Simulation summary

## Ti4MoWAl6 (C2/m)
GGA-PBEsol results
electronic DOS in a window of about ±0.4 eV centered on the Fermi energy: 0.610 states/eV per atom